According to DFT-HSE06, an O vacancy holding one H in amorphous In-Mg oxide (In:Mg = 5:1) (mean value over the sites) (remark: a learned potential made the glass; not checked against measurements; the RPA puts such levels lower in energy; only 6 of 12 sites gave a value; leaves out sites that trap nothing, so probably too deep for the whole film; some of its traps are shallow in r2SCAN, and may ionise in a larger cell) has a (-/+) charge transition level below the CBM of -1.04 eV and a trap depth below EC of the (+1/-1) level, after any downhill migration hop in each charge state of -1.15 eV.
At the r²SCAN+rVV10 level, the band of the torsion of CH3 bonded to N (mixed with the skeletal bend at Hf bonded to three N and two O; skeletal bend at N bonded to two C and Hf; one mode per cell) at the reacting site after the step O-H* + HfCp(NMe2)3 → O-Hf(NMe2)3* + CpH on SiO2(101) (α-cristobalite, 4.9 single silanols/nm²) (slab model with a cell area of 1.6 nm²) (remark: not checked against measurements; the product may have lower forms; less sure, as it couples to atoms that were held) shows an IR intensity per cell with the field normal to the surface of 5.2 km/mol.
According to rev-vdW-DF2, CH2CH2OH adsorbed on Mo(110) precovered with 10.7 CO per nm² (1.12 nm² cell) has a Bader charge on the adsorbate (net) of -0.29 e, a change in surface work function after adsorption of -0.48 eV and a maximum harmonic vibrational wavenumber of the adsorbate of 3470 cm^-1.
At the r²SCAN+rVV10//rev-vdW-DF2 level, SiHCl2 adsorbed on Si-terminated PtSi(011) (axes b < a < c) precovered with 3.8 CH2CHCH2 per nm² (periodic surface cell of 1.58 square nanometres) (remark: the same calculation in rev-vdW-DF2 missed its lab check on clean surfaces) shows a ΔEf (vs. HCl(g), SiH4(g), H2(g)) of -2.44 eV and a shift in adsorption energy vs. the clean surface (positive if weaker) of 0.41 eV.
According to ωB97M(2) with measured sublimation enthalpies, the reaction Ru(C6H6)(chd)(g) + 8 H2(g) → Ru(s) + C6H6(g) + 6 CH4(g) (chd: 1,3-cyclohexadiene) (remark: the same calculation in ωB97M-V missed its lab check) has a 298 K reaction enthalpy of -6.27 eV.
According to r²SCAN+rVV10 + transition-state theory with a kT/h prefactor, a near-interface Si-O bond in nitrided SiO2 on Si(001) (0.9 Å into the amorphous SiO2 from interface 1, total charge 0, reaction: among the atoms of Si-O + H2O, a step that breaks O-H and forms Si-O and O-H) (remark: one path at one site in one model; a more direct path may be much lower; a higher saddle may be missing; not checked against measurements) has a log10 kr (s⁻¹, ZPE-corrected, T = 125 °C) of 6.6 and a log10 kr (s⁻¹, ZPE-corrected, T = 400 °C) of 9.4.
According to LAK on r²SCAN geometries, ZnO:As (P63mc, [As] = 2.6×10²¹ cm⁻³, 6.25% of Zn sites) (neutral dopants repeated periodically, r2SCAN lattice constants of the undoped host, site symmetry m (Cs), SOC neglected) (remark: not checked against measurements) has a shift of the valence band maximum on doping, referenced to the host atomic cores of -0.019 eV, a VBM spectral weight of 66 %, an As character of the VBM of 0.1 %, a CBM shift upon doping, with host-core alignment of 0.475 eV, a Bloch spectral weight of the CB edge of 77 % and a projection of the CBM state onto As of 7.3 %.
At the HSE06 on r²SCAN geometries level, an O atom (bonded to 3 Ga; 2.92 Å from the defect) at interstitial H (charge -1; as H on metal; nearest metals Ga at 1.5 Å, Ga at 2.4 Å, Ga at 3.1 Å, Ga at 3.2 Å and Ga at 3.3 Å) in am-Ga2O3 (remark: such values missed their lab check; a learned potential made the glass; usually not the lowest form at this charge) shows a ¹⁷O quadrupole coupling constant (C_Q) of 5.00 MHz.
According to rev-vdW-DF2, the band of the Ga-O stretch of OH bonded to Ga and W (mixed with the antisymmetric W-F stretch of F bonded to W; Ga-F stretch of F bonded to Ga and W; one mode per cell) at the reacting site after the step O-H* + WF6 → O-WF5* + HF on amorphous InGaZnO4 with 6.9 OH per nm² (1.2 nm² cell) (remark: such values missed their lab check in r2SCAN+rVV10; one small patch, and a learned potential made the glass; the product may have lower forms) has a ν̃_harm of 557 cm^-1.
At the r²SCAN on HSE06 geometries level, a defect pair of a gallium dopant on a hafnium site and a gallium dopant on a hafnium site (Ga_Hf–Ga_Hf) in HfZrO4 in Pc (polar orthorhombic phase, Hf and Zr in alternate (001) planes, charge -1, spin 1/2, about C1 symmetry, nucleus: Ga with 4 O at 1.90 to 1.97 Å, part of the defect, 2.7 Å from the atom with the most spin) (remark: this charge is never the stable one) shows a ⁶⁹Ga quadrupole coupling constant of 23.0 MHz and a spin density integrated over the atom's Voronoi cell of -0.002 electrons.
At the r²SCAN on r²SCAN+rVV10 geometries level, an isolated slab with 8 metal-atom layers built from bulk ferroelectric Pca21 HfO2 in the (101) orientation (polar c axis, 36 Å² surface cell with 1 H2O adsorbed per face and 1 H⁺ moved from the P+ face to the P− face) (remark: not checked against measurements; the bare film is only metastable) shows an E_ads(H2O) per cell vs. the bare slab (negative = favourable) of -5.314 eV.
At the r²SCAN+rVV10 level, the etch step (*N)2ZrF2 + HCl(g) → (*N)ZrClF2 + *NH (HCl breaking the Zr-N back bond; once the site has reacted with 1 HF; Zr in place of the reacting Si atom; the site also has a dative bond to *NH; the site also has a dative bond to *NH2) on β-Si3N4(0001) with 6.0 NH2 and 6.0 NH per nm² (1.50 nm² cell) (remark: not checked against measurements; a proton is already shared or passed in the adsorbed state) shows a pre-reaction adsorption energy (negative = favorable) of -1.21 eV.
At the PBEsol on rescaled r²SCAN geometries level, a free-standing 5.12 nm thick (111) film of Ir in Fm-3m (23 atomic layers, 300 K, current along [10-1]) (remark: not checked against measurements) shows a Sharvin conductance per unit width with EF shifted by -0.2 eV of 117 G₀/nm, a Sharvin conductance per unit width with EF shifted by -0.1 eV of 115 G₀/nm, a Sharvin conductance per unit width with EF shifted by +0.1 eV of 114 G₀/nm and a Sharvin conductance per unit width with EF shifted by +0.2 eV of 114 G₀/nm.
At the DFT-PBEsol level, the band of the O-H stretch of hydrogen-bonded OH bonded to two Zr (one mode per cell) at the reacting site before the step O-HfCl3* + H2O → O-HfCl2(OH)* + HCl (earlier: HfCl4 binds at O-H and loses Cl as HCl) on hydroxylated monoclinic ZrO2(-111) (bridging OH density 4.5 nm⁻²) (slab model with a cell area of 1.3 nm²) (remark: such values missed their lab check in r2SCAN+rVV10) shows a ν̃_harm of 3439 cm^-1.
At the DFT-r2SCAN level, a palladium dopant on an indium site (Pd_In) in wurtzite InN (remark: a lower state may be missing; the spin is unsure) shows a number of singly occupied orbitals in the +3 charge state of 0.0.
According to r²SCAN+rVV10, La-doped antipolar orthorhombic Pbca HfO2 with 6.25% La on the cation sites and 1.56% charge-compensating O vacancies on the O sites (epitaxially strained to the (111) plane of the polar phase at -2% biaxial strain, in its own lowest-energy orientation, single Hf30La2O63 SQS) has an effective coordination number (ECN) of La of 6.4, an average bond length lav of La of 2.362 Å, an effective coordination number (ECN) of Hf of 6.7, an average bond length lav of Hf of 2.118 Å, an effective coordination number (ECN) of O of 3.4 and an average bond length lav of O of 2.122 Å.
At the PW6B95-D3(BJ)//ωB97X-D3(BJ) level, the gas-phase abstraction Ti(CH3CH(CH3)O)4 + CH3 → Ti(CH3CH(CH3)O)3(CH3C(CH3)O) + CH4 (remark: the same calculation in ωB97M-V missed its lab check on activation energies) shows an activation enthalpy at 298 K relative to the separated reactants on the doublet surface of 15.4 kJ mol⁻¹.
According to HSE06 on r²SCAN geometries, a Zn atom (bonded to 4 O; 3.70 Å from the defect) at an O vacancy holding one H (charge +1; as H on metal; the missing O was bonded to 1 In and 3 Zn; nearest metals Zn at 1.8 Å, In at 2.1 Å, Zn at 2.5 Å, Zn at 2.6 Å and Zn at 2.9 Å) in a-InZnO (In:Zn = 1:3) (remark: such values missed their lab check; a learned potential made the glass) has a zinc-67 quadrupolar coupling C_Q of -24.0 MHz.
According to B3LYP-D4/C-PCM, Si–N bond cleavage in Si(CH3)(NH2)2-NHSiH3 (a cluster model of SiCN) by H3PO4 together with H3O⁺ in aqueous solution (3 additional explicit water molecules, 1 M preassociated etchant, associative pathway) (remark: this method missed its lab check; probably overstates the barrier, as another protonated group would leave first; ωB97M-V's Si-N barriers are far below those from measured etch rates) has an increase in Gibbs energy at 25 °C across the pair of points setting the barrier in ωB97M-V of 28.8 kJ mol⁻¹.
At the r²SCAN-D4//ωB97X-D3(BJ) level, the gas-phase dissociative ionization e⁻ + SbMe2(NEtMe) → SbMe2 + NEtMe⁺ (rearranged) + 2 e⁻ (remark: not checked against measurements) shows a thermochemical threshold Eth(0 K) of 7.32 eV.
At the DFT-r2SCAN level, P on Si's site with added H near the interface of SiO2 on the polar faces of 4H-SiC (5.8 Å into the 4H-SiC from interface 1, the Si face, (0001), of 4H-SiC against SiO2) (remark: one site in one model; shallow levels aren't counted; the passivant doesn't stay bonded at the defect) shows a q(EF = E_VBM), 4H-SiC of 2 e and a lowest-formation-energy charge state at the 4H-SiC conduction band minimum of 0.00 e.
At the DFT-HSE06 level, Tc incorporated on the Zn sublattice in wurtzite zinc(II) oxide (charge +2, spin 1/2, about Cs symmetry, nucleus: O with 3 Zn at 2.02 Å and 1 Tc at 2.09 Å, 2.09 Å from the atom with the most spin) (remark: the ground state is unsure; rough, as it's sensitive to the k-mesh) shows an oxygen-17 hyperfine interaction tensor eigenvalue closest to zero of 4.78 MHz, an oxygen-17 hyperfine interaction tensor eigenvalue with the middle absolute value of 5.81 MHz, a largest-magnitude principal value of the ¹⁷O hyperfine tensor of -11.8 MHz and a core correction A1c to the ¹⁷O Fermi-contact hyperfine coupling of 2.96 MHz.
According to ωB97X-D3(BJ), the gas-phase ligand exchange Rh(EtCp)(chd) + Al(CH3)3 → Rh(CH3)(chd) + Al(EtCp)(CH3)2 (chd: 1,3-cyclohexadiene) has a TS entropy at 298 K and 1 bar relative to separated reactants (singlet pathway, step 1 of 2) of -204.8 J/(mol K) and a zero-point vibrational energy (ZPVE) of the transition state relative to the separated reactants for singlet step 1 of 2 of 5.1 kJ mol⁻¹.
At the r²SCAN on r²SCAN+rVV10 geometries level, an F atom (bonded to Al of the surface) of reacted CF2 (split into C (on Al and N) and 2 × F (on Al)) on F/AlN(0001) at θ = 0.75 F per surface Al (θ = 1.00 nm⁻²) (remark: the slab has an unscreened polarization field; other products may be lower) shows a ground-state QTAIM charge of F of -0.86 e, a final-state Bader charge of F, including the core-hole charge of -0.02 e and a number of electrons gained by the adsorbate on core-hole formation from Bader analysis, which overestimates the charge transfer of 0.12.
At the ωB97M-V/SMD//B3LYP-D4 level, attack by OH⁻(aq) on the SiON model cluster Si(OH)3-OSi(NH2)3 with rupture of the Si–O bond (3 additional explicit H₂O, etchant at 1 mol L⁻¹, associative reaction path) (remark: this method missed its lab check; the change with temperature is unreliable) shows an overall free-energy barrier ΔG‡ (80 °C, largest climb from the reactants or any earlier minimum) of 58.3 kJ mol⁻¹ and a lg(k/s⁻¹) per bond from Eyring theory at 80 °C and c(etchant) = 1 mol/L of 4.2.
According to DFT-PBEsol, diffusion of the pair of substitutional Ta and a vacancy on Si sites along the (114)[1-10] symmetric tilt grain boundary in C11b MoSi2 (remark: not checked against measurements) has an Em along [22-1] of 5.25 eV.
At the DFT-HSE06 level, a sulfur dopant on a carbon site (S_C) in 4H-SiC (4H polytype, charge +1, spin 1/2, on the hexagonal site of C, about Cs symmetry, nucleus: Si with 3 C at 1.84 Å and 1 S at 2.31 Å, with the most spin) (remark: the isotropic part lacks core polarization) shows a weakest principal silicon-29 hyperfine coupling of -22.9 MHz, a middle principal silicon-29 HFC value by magnitude of -23.1 MHz and a ²⁹Si A-tensor eigenvalue of greatest magnitude of -114 MHz.
At the DFT-HSE06 level, a Ge dangling bond (backed by two Si and one Ge) with N in place of the Ge near the interface of SiO2 on relaxed Si0.5Ge0.5(001) (d_int = 1.4 Å (in Si0.5Ge0.5, from interface #1)) (remark: one site in one model) shows a net magnetic moment (spin only) in charge state -1 of 1 Bohr magnetons, a d(N–Si), shortest bond of the N atom, q = -1 of 1.708 Å, an IAO partial charge on N (charge state -1) of -1.03 e and a largest atomic Hirshfeld spin population, on Ge, charge state -1 of 0.33 Bohr magnetons.
According to r²SCAN+rVV10, the reaction Sc(NMe3)* + NMe3(g) → Sc(NMe3)2* at a top Sc atom (originally bonded to 5 F) on ScF3(100) slab at its fivefold-coordinated site (in-plane supercell area: 1.62 nm2) (remark: not checked against measurements; a state may be metastable; includes a rearrangement of the surface) has a reaction energy of the ligand's uptake of 0.34 eV.
At the DFT-r2SCAN level, a Ga atom (bonded to 4 O; 2.88 Å from the defect) at an O vacancy holding two H (charge +2; as one H on metal and a hydroxyl; the missing O was bonded to 2 Ga and 1 Zn; nearest metals Ga at 1.7 Å, Zn at 2.0 Å, Ga at 2.9 Å, Zn at 3.0 Å and Ga at 3.3 Å) in a-GaZnO (Ga:Zn = 1:5) (remark: not checked against measurements; a learned potential made the glass; without the cell's charged background, about 0.2 eV higher per unit of positive charge; with the core hole its sign may differ) shows a Ga 1s binding energy shift in the initial-state approximation, relative to the Ga mean in the pristine film of 0.76 eV and a defect-induced initial-state shift in the Ga 1s binding energy of the same atom of 0.74 eV.
According to DFT-HSE06, H_i point defect near the interface of a-Al2O3 on a-SiO2 (distance to interface 1 = 3.0 Å, in a-Al2O3, CN(O) = 1 at q = +1, CN(Al) = 2 at q = -1) (remark: one site in one model; a metastable level; includes a wider rearrangement of the stack; the H stays a proton, with its electrons on the stack's own atoms; its depth differs with its charge; this method missed its lab check) has an E(+1/0) − EV, with EV of amorphous Al2O3 of 4.70 eV, an Ec − E(+1/0), amorphous Al2O3 of 0.74 eV, an E(+1/0) − EV, with EV of amorphous SiO2 of 5.22 eV and an Ec − E(+1/0), amorphous SiO2 of 2.25 eV.
At the optB88-vdW//rev-vdW-DF2 level, NiCl2* + Al* -> AlCl* + NiCl* on Ni (111) (remark: this method puts whole depositions too far uphill) shows a reaction energy at infinite separation of the adsorbed species of -0.45 eV.